Simulation summary

At the GGA-PBEsol level, gold copper oxide (AuCuO) (Cmme) (on the lattice of AgCuO) shows a mean nearest-neighbour (NN) spacing of 1.917 Å and an average Au-site bond length (2 nearest neighbors) of 2.085 Å.
At the GGA-PBEsol level, a 2D sheet of tantalum selenide (TaSe2) (-1% uniaxial strain in its plane, at right angles to a shortest lattice vector) shows a mean nearest-neighbour (NN) spacing of 2.578 Å, a thickness excluding van der Waals radii of 3.346 Å, a d_min(Se–first shell) of 2.578 Å, a longest Se–X distance (X = first-shell neighbor) of 2.588 Å and a resulting in-plane strain in the transverse direction of 0.393 %.
According to GGA-PBEsol, rock-salt TiC (Fm-3m) (+3% biaxial strain in the (111) plane, other dimensions held) has a mean nearest-neighbour (NN) spacing of 2.190 Å, a d_min(Ti–first shell) of 2.190 Å and a longest Ti–X distance (X = first-shell neighbor) of 2.190 Å.
According to rev-vdW-DF2, Pb2SiC (Pmm2) (-3.6% uniaxial strain along [001], other dimensions held) has a mean nearest-neighbour (NN) spacing of 2.231 Å, a d_min(Pb–first shell) of 2.410 Å and a longest Pb–X distance (X = first-shell neighbor) of 3.172 Å.